When Ca2LuCu2Si2S (R-3m) (spin-orbit: if heavy) is calculated with the Boltzmann equation for a metal (r2SCAN, scaled by Ziman's formula, with PBEsol's spin-orbit correction), the electrical resistivity due to phonon scattering at 77 K in the Ziman approximation, using r2SCAN with any correction for spin-orbit interaction is 2.87 μΩ cm.
When Ni2PdSn4 (R-3m) (spin-orbit: if heavy) is calculated with the Boltzmann equation for a metal (r2SCAN, scaled by Ziman's formula, with PBEsol's spin-orbit correction), the electrical resistivity due to phonon scattering at 77 K in the Ziman approximation, using r2SCAN with any correction for spin-orbit interaction is 1.45 μΩ cm.
When Y4Sb3Te5 (Pmm2) is calculated with the Boltzmann equation for a metal (r2SCAN, scaled by Ziman's formula, with PBEsol's spin-orbit correction), the electrical resistivity due to phonon scattering at 77 K in the Ziman approximation, using r2SCAN with any correction for spin-orbit interaction is 4.44 μΩ cm.
When Hf3B4Se (P-6m2) (spin-orbit: if heavy) is calculated with the Boltzmann equation for a metal (r2SCAN, scaled by Ziman's formula, with PBEsol's spin-orbit correction), the electrical resistivity due to phonon scattering at 77 K in the Ziman approximation, using r2SCAN with any correction for spin-orbit interaction is 1.21 μΩ cm.
When lanthanum monotelluride (P63/mmc) (spin-orbit: if heavy) is calculated with the Boltzmann equation for a metal (r2SCAN, scaled by Ziman's formula, with PBEsol's spin-orbit correction), the electrical resistivity due to phonon scattering at 77 K in the Ziman approximation, using r2SCAN with any correction for spin-orbit interaction is 8.80 μΩ cm.
When Sc3HfN4 (Cmmm) is calculated with the Boltzmann equation for a metal (r2SCAN, scaled by Ziman's formula, with PBEsol's spin-orbit correction), the electrical resistivity due to phonon scattering at 77 K in the Ziman approximation, using r2SCAN with any correction for spin-orbit interaction is 0.43 μΩ cm.
We ran the Boltzmann equation for a metal (r2SCAN, scaled by Ziman's formula, with PBEsol's spin-orbit correction) on HfZrSi (Fmmm) (spin-orbit: if heavy) and found that its electrical resistivity due to phonon scattering at 77 K in the Ziman approximation, using r2SCAN with any correction for spin-orbit interaction is 3.20 μΩ cm.
When RaBa4Nb2O9 (I4mm) (spin-orbit: if heavy) is calculated with the Boltzmann equation for a metal (r2SCAN, scaled by Ziman's formula, with PBEsol's spin-orbit correction), the electrical resistivity due to phonon scattering at 77 K in the Ziman approximation, using r2SCAN with any correction for spin-orbit interaction is 2.73 μΩ cm.
When KTlSc3Te6 (C2) (spin-orbit: if heavy) is calculated with the Boltzmann equation for a metal (r2SCAN, scaled by Ziman's formula, with PBEsol's spin-orbit correction), the electrical resistivity due to phonon scattering at 77 K in the Ziman approximation, using r2SCAN with any correction for spin-orbit interaction is 14.35 μΩ cm.
When LuPd2Ag2 (C2/m) (spin-orbit: if heavy) is calculated with the Boltzmann equation for a metal (r2SCAN, scaled by Ziman's formula, with PBEsol's spin-orbit correction), the electrical resistivity due to phonon scattering at 77 K in the Ziman approximation, using r2SCAN with any correction for spin-orbit interaction is 2.12 μΩ cm.
When HfTaB2N (R3m) (spin-orbit: if heavy) is calculated with the Boltzmann equation for a metal (r2SCAN, scaled by Ziman's formula, with PBEsol's spin-orbit correction), the electrical resistivity due to phonon scattering at 77 K in the Ziman approximation, using r2SCAN with any correction for spin-orbit interaction is 2.11 μΩ cm.
When Zr2SnGeTe2 (P4/nmm) (spin-orbit: if heavy) is calculated with the Boltzmann equation for a metal (r2SCAN, scaled by Ziman's formula, with PBEsol's spin-orbit correction), the electrical resistivity due to phonon scattering at 77 K in the Ziman approximation, using r2SCAN with any correction for spin-orbit interaction is 7.76 μΩ cm.
When Mg4IrPd (I422) (spin-orbit: if heavy) is calculated with the Boltzmann equation for a metal (r2SCAN, scaled by Ziman's formula, with PBEsol's spin-orbit correction), the electrical resistivity due to phonon scattering at 77 K in the Ziman approximation, using r2SCAN with any correction for spin-orbit interaction is 1.25 μΩ cm.
We ran the Boltzmann equation for a metal (r2SCAN, scaled by Ziman's formula, with PBEsol's spin-orbit correction) on hafnium disilicide (Fddd) (spin-orbit: if heavy) and found that its electrical resistivity due to phonon scattering at 77 K in the Ziman approximation, using r2SCAN with any correction for spin-orbit interaction is 1.25 μΩ cm.
We ran the Boltzmann equation for a metal (r2SCAN, scaled by Ziman's formula, with PBEsol's spin-orbit correction) on Y3BiSb2 (Immm) (spin-orbit: if heavy) and found that its electrical resistivity due to phonon scattering at 77 K in the Ziman approximation, using r2SCAN with any correction for spin-orbit interaction is 4.95 μΩ cm.
We ran the Boltzmann equation for a metal (r2SCAN, scaled by Ziman's formula, with PBEsol's spin-orbit correction) on In4As3Te (I-42m) and found that its electrical resistivity due to phonon scattering at 77 K in the Ziman approximation, using r2SCAN with any correction for spin-orbit interaction is 8.85 μΩ cm.
We ran the Boltzmann equation for a metal (r2SCAN, scaled by Ziman's formula, with PBEsol's spin-orbit correction) on CrB-type HfAl (spin-orbit: if heavy) and found that its electrical resistivity due to phonon scattering at 77 K in the Ziman approximation, using r2SCAN with any correction for spin-orbit interaction is 4.59 μΩ cm.
We ran the Boltzmann equation for a metal (r2SCAN, scaled by Ziman's formula, with PBEsol's spin-orbit correction) on ζ-Fe2N-type tungsten semicarbide and found that its electrical resistivity due to phonon scattering at 77 K in the Ziman approximation, using r2SCAN with any correction for spin-orbit interaction is 7.48 μΩ cm.
We ran the Boltzmann equation for a metal (r2SCAN, scaled by Ziman's formula, with PBEsol's spin-orbit correction) on TiNbSi2Te2 (P4mm) (spin-orbit: if heavy) and found that its electrical resistivity due to phonon scattering at 77 K in the Ziman approximation, using r2SCAN with any correction for spin-orbit interaction is 4.31 μΩ cm.
We ran the Boltzmann equation for a metal (r2SCAN, scaled by Ziman's formula, with PBEsol's spin-orbit correction) on zirconium silicon telluride (P4/nmm) (spin-orbit: if heavy) and found that its electrical resistivity due to phonon scattering at 77 K in the Ziman approximation, using r2SCAN with any correction for spin-orbit interaction is 2.75 μΩ cm.
When mitrofanovite Pt3Te4 (R-3m) (spin-orbit: if heavy) is calculated with the Boltzmann equation for a metal (r2SCAN, scaled by Ziman's formula, with PBEsol's spin-orbit correction), the electrical resistivity due to phonon scattering at 77 K in the Ziman approximation, using r2SCAN with any correction for spin-orbit interaction is 4.56 μΩ cm.
We ran the Boltzmann equation for a metal (r2SCAN, scaled by Ziman's formula, with PBEsol's spin-orbit correction) on NaSrCu2Sb2 (P-3m1) (spin-orbit: if heavy) and found that its electrical resistivity due to phonon scattering at 77 K in the Ziman approximation, using r2SCAN with any correction for spin-orbit interaction is 2.87 μΩ cm.
We ran the Boltzmann equation for a metal (r2SCAN, scaled by Ziman's formula, with PBEsol's spin-orbit correction) on HfZrN2 (P63/mmc) (spin-orbit: if heavy) and found that its electrical resistivity due to phonon scattering at 77 K in the Ziman approximation, using r2SCAN with any correction for spin-orbit interaction is 3.23 μΩ cm.
When Hf3Be2Ge2 (Immm) (spin-orbit: if heavy) is calculated with the Boltzmann equation for a metal (r2SCAN, scaled by Ziman's formula, with PBEsol's spin-orbit correction), the electrical resistivity due to phonon scattering at 77 K in the Ziman approximation, using r2SCAN with any correction for spin-orbit interaction is 2.63 μΩ cm.